rev-vdW-DF2//r2SCAN+rVV10 predicts that hydroxylated monoclinic HfO2(-111), with 2.3 terminal OH and 2.3 bridging OH per nm², after adsorbing 1.5 HCl per nm² (1.31 nm² cell) has a ΔV_vac relative to the unmodified surface, referenced to the bulk-like potential in the slab interior of 0.31 eV.
rev-vdW-DF2//r2SCAN+rVV10 predicts that a rearranged form of fluorinated β-Ga2O3(010), with terminal F and bridging F, after replacing 2.9 O per nm² by 2 F each (surface unit cell of 1.37 nm²) (remark: a rebuilt layer, which a real surface needn't reach) has a ΔV_vac relative to the unmodified surface, referenced to the bulk-like potential in the slab interior of -0.05 eV.
HSE06//r2SCAN+rVV10 gives Si(100)-p(2×2) + 5.1 HF/nm², adsorbed on the bare buckled-dimer surface (surface unit cell of 1.18 nm²) (remark: a rebuilt layer, which a real surface needn't reach; r2SCAN+rVV10 missed its lab check on level shifts) a ΔV_vac relative to the unmodified surface, referenced to the bulk-like potential in the slab interior of 0.30 eV.
r2SCAN+rVV10 gives initially bare bixbyite In2O3(111), after adsorbing 4.5 H per nm² (1.78 nm² cell) (remark: a rebuilt layer, which a real surface needn't reach; electrons probably enter the slab's conduction band, so it's sensitive to the cell and method) a ΔV_vac relative to the unmodified surface, referenced to the bulk-like potential in the slab interior of -0.85 eV.
HSE06//r2SCAN+rVV10 gives an initially bare α-Al2O3(0001) slab carrying 0.7 adsorbed HCl per nm² (surface unit cell of 1.37 nm²) a ΔV_vac relative to the unmodified surface, referenced to the bulk-like potential in the slab interior of 0.68 eV.
rev-vdW-DF2//r2SCAN+rVV10 predicts that initially bare β-Si3N4(10-10), after adsorbing 1.5 HCl per nm² (1.32 nm² cell) (remark: a rebuilt layer, which a real surface needn't reach) has a ΔV_vac relative to the unmodified surface, referenced to the bulk-like potential in the slab interior of -0.42 eV.
RPBE//r2SCAN+rVV10 predicts that GaN(0001), with OH on three in four of the top Ga atoms and H2O on the rest, after replacing 1.0 OH per nm² by F (1.05 nm² cell) (remark: the polar slab has an unscreened field; the starting surface has a lower form) has a ΔV_vac relative to the unmodified surface, referenced to the bulk-like potential in the slab interior of 0.16 eV.
RPBE//r2SCAN+rVV10 predicts that initially bare (110)-oriented InP after a surface uptake of 8.2 × 10¹⁴ HCl/cm² (surface unit cell of 1.47 nm²) (remark: a rebuilt layer, which a real surface needn't reach; r2SCAN+rVV10 missed its lab check on level shifts) has a ΔV_vac relative to the unmodified surface, referenced to the bulk-like potential in the slab interior of 0.84 eV.
RPBE//r2SCAN+rVV10 predicts that initially bare monoclinic ZrO2(-111), after replacing 0.8 O per nm² by 2 F each (1.33 nm² cell) has a ΔV_vac relative to the unmodified surface, referenced to the bulk-like potential in the slab interior of 0.08 eV.
RPBE//r2SCAN+rVV10 predicts that hydroxylated anatase TiO2(001), with 4.7 terminal OH per nm², after replacing 4.7 OH per nm² by Br (1.28 nm² cell) has a ΔV_vac relative to the unmodified surface, referenced to the bulk-like potential in the slab interior of 0.69 eV.
r2SCAN+rVV10 gives reconstructed hydroxylated hexagonal La2O3(0001) with OH groups after adsorption of 5.0 HF/nm² (surface unit cell of 1.20 nm²) (remark: a rebuilt layer, which a real surface needn't reach) a ΔV_vac relative to the unmodified surface, referenced to the bulk-like potential in the slab interior of 0.72 eV.
r2SCAN+rVV10 predicts that the fluorinated (0001) surface of wurtzite ZnO (initial bridging F coverage 5.6 nm⁻²) at an adsorbed HF coverage of 5.5 nm⁻² (surface unit cell of 1.08 nm²) (remark: a rebuilt layer, which a real surface needn't reach; the polar slab has an unscreened field) has a ΔV_vac relative to the unmodified surface, referenced to the bulk-like potential in the slab interior of -1.00 eV.